Calculated properties

We ran G0W0 with spin-orbit coupling on LiAl2Te3I (Pma2) and found that its calculated energy gap is 2.98 eV. When AlNaTe2 (No. 140) is calculated with HSE06, the calculated energy gap is 2.06 eV.